DFT results

Ni₂GaSi (No. 123); MACE-MPA-0 (machine-learned potential) (remark: without LO-TO splitting); highest optical phonon frequency at Γ: 330 cm-1
SrRh₂Zn (No. 166); PBEsol (remark: without LO-TO splitting); highest optical phonon frequency at Γ: 245 cm-1
TaMo₂CN₂ (No. 187); SevenNet-0 (machine-learned potential) (remark: without LO-TO splitting); highest optical phonon frequency at Γ: 630 cm-1
TiV₆Mo₅ (No. 65); PET-OMat-S (machine-learned potential) (remark: without LO-TO splitting); highest optical phonon frequency at Γ: 286 cm-1
InAlSe₂ (No. 160); PBEsol (remark: without LO-TO splitting); highest optical phonon frequency at Γ: 342 cm-1
MnFe4Ni (Amm2); PBEsol (remark: without LO-TO splitting); highest optical phonon frequency at Γ: 321 cm-1
Y₃Au₂Ga (No. 123); PET-OMat-S (machine-learned potential) (remark: without LO-TO splitting); highest optical phonon frequency at Γ: 153 cm-1
Sr₂CaO₃ (No. 164); rigid-ion Morse (force field) (remark: without LO-TO splitting); highest optical phonon frequency at Γ: 506 cm-1